Rb2GeCl4Br2 (space group I4/mmm), neutral Rb vacancy, 36-atom cell, from the pure elements / r²SCAN / ΔEf 5.56 eV
orthorhombic Pb4SSe3 (space group Pmm2), neutral S_i defect, 32-atom cell, from the pure elements / LDA (remark: doubtful: it includes the strain energy of another functional's geometry) / ΔEf 0.75 eV
trigonal Rb2KAt3 (space group P-3m1), neutral V_K defect, 24-atom cell, from the pure elements / r²SCAN / ΔEf 4.36 eV
monoclinic La5Sn2O12 (space group C2/m), neutral V_Sn defect, 38-atom cell, from the pure elements / PBEsol / ΔEf 9.53 eV
tetragonal Ta2Nb (space group I4/mmm), neutral V_Ta defect, 27-atom cell, Nb-rich / PBEsol / ΔEf 3.18 eV
tetragonal Sr2Ir4InSb3 (space group P-4m2), neutral V_Ir defect (site 3 of 3), 40-atom cell, from the pure elements / HSE06 (remark: doubtful: it includes the strain energy of another functional's geometry) / ΔEf 0.56 eV
hexagonal Sc10Ga3Sb3 (space group P-62m), neutral V_Sb defect, 32-atom cell, from the pure elements / PET-OMat-S (machine-learned potential) / ΔEf 3.48 eV
HfSeH2 (space group R-3m), neutral H vacancy (10-fold site), 32-atom cell, from the pure elements / rVV10 / ΔEf 0.60 eV
tetragonal Sn2HgS3 (space group I4/mmm), neutral V_Hg defect, 30-atom cell, from the pure elements / r2SCAN+SOC (remark: doubtful: it includes the strain energy of another functional's geometry) / ΔEf -0.32 eV
tetragonal RuPtNi2Al4 (space group P4mm), neutral V_Ru defect, 32-atom cell, from the pure elements / PBEsol / ΔEf 1.81 eV
triclinic Li6CuB4O10 (space group P1), neutral V_O defect (site 9 of 10), 42-atom cell, from the pure elements / PBEsol / ΔEf 4.92 eV
YNiCu (space group Pmma), neutral Ni vacancy, 24-atom cell, from the pure elements / SevenNet-0 (machine-learned potential) (remark: doubtful: it relaxed to a cell whose proportions differ from the given one's by over 8%) / ΔEf 0.90 eV
monoclinic TaTe3 (space group P21/m), neutral Ta_i defect, 32-atom cell, Ta-rich / HSE06+D3(BJ) (remark: doubtful: it includes the strain energy of another functional's geometry) / ΔEf 0.71 eV
cubic PdCu4Sb (space group F-43m), neutral V_Sb defect, 24-atom cell, from the pure elements / r²SCAN / ΔEf 1.96 eV
orthorhombic Zn4Se3Te (space group Pmm2), neutral V_Se defect (site 1 of 2), 32-atom cell, from the pure elements / SCAN+rVV10 (remark: doubtful: it includes the strain energy of another functional's geometry) / ΔEf 2.62 eV
monoclinic Pt2Cu3 (space group Pm), neutral Pt_Cu defect (site 1 of 6), 30-atom cell, Cu-rich / SG4 (remark: doubtful: it includes the strain energy of another functional's geometry) / ΔEf 0.14 eV